Computed values

Calculations on TiSrSiO₅ [C2/c] with r²SCAN yield a field gradient Vzz (Sr) of 10.5 ×10²¹ V/m², a field gradient's asymmetry (Sr) of 0.44, a quadrupole coupling size (Sr) of 77.7 MHz, a highest NQR line (Sr) of 12.7 MHz, a field gradient Vzz (Ti) of -10.2 ×10²¹ V/m² and a field gradient's asymmetry (Ti) of 0.28.
With r²SCAN, we obtain for ZnPd₂IrSc₄ [R3̄m] a field gradient Vzz (Pd) of -1.78 ×10²¹ V/m², a field gradient's asymmetry (Pd) of 0.00, a quadrupole coupling size (Pd) of 28.5 MHz, a highest NQR line (Pd) of 8.54 MHz, a field gradient Vzz (Zn) of -0.51 ×10²¹ V/m² and a field gradient's asymmetry (Zn) of 0.00.
Calculations on C₁₀H₁₆Cu₃N₁₀Zn [P1̄] with r2SCAN+rVV10 yield a field gradient Vzz (Zn) of -2.11 ×10²¹ V/m², a field gradient's asymmetry (Zn) of 0.76, a quadrupole coupling size (Zn) of 6.22 MHz and a highest NQR line (Zn) of 1.71 MHz.
With r2SCAN+U, we obtain for CuNi2Ge4O12 [P-1] a field gradient Vzz (Cu) of -13.2 ×10²¹ V/m², a field gradient's asymmetry (Cu) of 0.08, a quadrupole coupling size (Cu) of 70.3 MHz, a highest NQR line (Cu) of 35.2 MHz, a field gradient Vzz (Ni) of 0.94 ×10²¹ V/m² and a field gradient's asymmetry (Ni) of 0.88.